Calculated properties

* amorphous Al2O3 with 7.2 OH per nm², surface O atom (bonded to H and Al, and to Hf of the adsorbate; 0.5 Å below the adsorbate-free surface's top heavy atom) beside reacted Hf(NEtMe)4 (turned into C12H33HfN4 (with H from the slab, on O)), coverage 0.45 per nm²: HSE06 ΔSCF on r2SCAN+rVV10 geometries (remark: its lab check passed, but had no case like this; one small patch, and a learned potential made the glass; the surface is metastable, as it has a lower form; other products may be lower) core-level O 1s binding energy (from the vacuum level of the adsorbate-free surface, calibrated to one measured line) 537.03 eV, core-level O 1s binding-energy shift (relative to the substrate's own line) 1.03 eV
* free-standing (111) slab of nonpolar orthorhombic (Pbcn) Hf0.5Zr0.5O2 with 5 cation layers, indices in the a, b, c = 4.9, 5.7, 5.2 Å setting, Hf/Zr alternating plane by plane, adsorbate-free: r2SCAN+rVV10 (remark: not checked against measurements; it may have no barrier to the lower form; only metastable) surface stress along the cell's 7.18 Å edge (positive if tensile) 1.79 N/m, surface stress perpendicular to the cell's 7.18 Å edge (positive if tensile) 1.65 N/m, magnitude of the shear surface stress along the cell's 7.18 Å edge 0.54 N/m
* alpha-quartz SiO2 in P3221, Cu on Si's site, charge 0, spin 3/2, about C2 symmetry, nucleus: Si with 4 O at 1.61 Å, 5.84 Å from the atom with the most spin, mean of 2 alike: DD-PBE0 on HSE06 geometries (remark: the isotropic part lacks core polarization) isotropic ²⁹Si hyperfine coupling a -0.41 MHz, axial ²⁹Si hyperfine coupling b (A∥ = a + 2b) -0.14 MHz
* [Zn(C2H2N3)(H2O)5]+ (solvent: water), octahedral, singlet, ligand bound by 1 ring N; ligand, in any protonation state: 1,2,3-triazole: ωB97M-V/SMD//B3LYP-D4 with no outer waters Wiberg bond order from Zn to the ligand's ring N 0.19, lowest Wiberg bond order from Zn to water 0.09, highest Wiberg bond order from Zn to water 0.12
* VN in P-6m2, H migration by the interstitial mechanism, no tunneling, in the fastest direction, along [001], under 1 bar of H2, as if the solution stayed dilute and no compound formed: PBEsol + harmonic transition-state theory on rescaled r2SCAN geometries and vibrations (remark: not checked against measurements) log10 of the permeability in atoms/(m s) (100 °C) -2.2, log10 of the permeability in atoms/(m s) (400 °C) 7.6, log10 of the permeability in atoms/(m s) (800 °C) 12.2
* gas-phase reaction ZnEtCl → ZnHCl + C2H4: ωB97M-V//PBE0-D3(BJ) (remark: not checked against measurements) activation enthalpy at 298 K (one step) 217.0 kJ/mol, Gibbs energy of activation at 298 K and 1 bar (one step) 220 kJ/mol, Gibbs energy of activation at 500 K and 1 bar (one step) 221 kJ/mol, Gibbs energy of activation at 700 K and 1 bar (one step) 222 kJ/mol
* HCHO adsorbed on the NiSi (010) facet terminated by nickel and silicon (b axis shortest, c axis longest): optB88-vdW//rev-vdW-DF2 (remark: the same calculation in rev-vdW-DF2 missed its lab check on binding energies) harmonic free energy of adsorption at 10 Pa (200 °C) -1.06 eV, harmonic free energy of adsorption at 10 Pa (300 °C) -0.80 eV, harmonic free energy of adsorption at 10 Pa (400 °C) -0.54 eV
* clean W(110) surface, reaction HfCp(NMe2)3 → C11H22HfN3* + H* (by C-H scission; HfCp(NMe2)3 = (cyclopentadienyl)tris(dimethylamido)hafnium) at a full inhibitor layer of benzaldehyde (bound by benzaldehyde → C7H5O* + ½ H2; 2.0 per nm²), less one molecule per cell,, 10 Pa gas pressure, 1.48 nm² cell: transition-state theory on optB88-vdW//r2SCAN+rVV10 (remark: not checked against measurements; an unconfirmed saddle; with estimated vibrations) Arrhenius activation energy of the reaction from the adsorbed state (250 °C) 0.43 eV, log10 of the rate constant of the reaction from the adsorbed state in s⁻¹ (250 °C) 9.0, log10 of the reverse rate constant in s⁻¹ (250 °C) 4.1, log10 of the reaction probability per collision (250 °C) 0.0
* R-stacked bilayer MoSe2 sliding from the AbA BcB to the AbA CaC configuration, biaxial strain of +4%, stacking sequence read from the bottom up, capital letters denote anions: DFT (LDA) (remark: not checked against measurements; the LDA lacks long-range dispersion) interlayer binding energy 14.19 meV/Å²
* an isolated pair of neutral Ca and Bi atoms, lowest electronic state found, positive if the Bi end is positive: scalar-relativistic r2SCAN dipole moment (0.7 Å apart) -1.99 D, dipole moment (0.8 Å apart) -2.08 D, dipole moment (0.9 Å apart) -2.07 D, dipole moment (1 Å apart) -4.30 D, dipole moment (1.1 Å apart) -5.15 D, dipole moment (1.2 Å apart) -5.63 D
* tetragonal WSi2 (tungsten disilicide) in I4/mmm, Mo impurity, Δμi ≤ 0 and vacancy E_f ≥ 0 as the only bounds on the rich limits, no limits from other compounds: PBEsol on r2SCAN geometries (remark: not checked against measurements; may not be converged with the cell's size; this route is in doubt) equilibrium activation energy of diffusion as an interstitial, from its most stable site (W-rich) 9.91 eV, equilibrium activation energy of diffusion as an interstitial, from its most stable site (Si-rich) 11.25 eV
* one Sb-for-Si substitution 4.4 Å deep in tetragonal MoSi2(112) with Si termination: rev-vdW-DF2 height of Sb above the clean surface's top atoms -4.27 Å, displacement of Sb from the lattice site 0.09 Å, distance from Sb to the nearest Mo 2.66 Å, distance from Sb to the nearest Si 2.72 Å, Bader charge of Sb 0.03 e, largest displacement of a host atom 0.26 Å